Computed values

At the HSE06 (relaxed in HSE06) level, H interstitial in amorphous InGaZnO4 (simulation cell of 168 atoms, sample ID 4) (remark: a learned potential made the glass; the activation energy is too high, to judge by measurements; the highest saddle's energy is only estimated) shows a long-range migration barrier from the lowest-energy site, charge state +1 of 1.50 eV.
According to DD-PBE0, H interstitial in amorphous Ga2O3 (simulation cell of 180 atoms, sample ID 6) (remark: a learned potential made the glass; the activation energy is too high, to judge by measurements) has a long-range migration barrier from the lowest-energy site, charge state +1 of 1.71 eV.